First-principles data

Al2HfSe5 (space group P3m1) | r2SCAN+rVV10 | crystal density: 5.48 g/cm^3 | ΔE vs. competing phases: 15 meV per atom | atomisation energy per atom: 4.65 eV atom⁻¹ | DOS at E_F: 0.03 per eV per atom
MoMn3C (space group Pm-3m) | DFT (r2SCAN) | cell volume per atom: 11.2 A^3/atom
HgTeS3 (space group Cc) | DFT (r2SCAN) | crystal density: 4.95 g/cm^3 | atomisation energy per atom: 2.33 eV atom⁻¹
V2RuSi6 (space group C2) | DFT (r2SCAN) | G-modulus: 158 GPa | Young's modulus of elasticity: 375 GPa
Cs4SnGe8 (space group I4mm) | hybrid DFT (HSE06) | calculated band gap: 2.20 eV
LaMoN3 (space group Cm) | DFT (r2SCAN) | heat of formation: -1.09 eV atom⁻¹
La2FeRhTe6 (space group P-1) | r2SCAN+rVV10 | cell volume per atom: 28.4 A^3/atom
Mg2IrO4 (space group Pna21) | DFT (r2SCAN) | cell volume per atom: 10.8 A^3/atom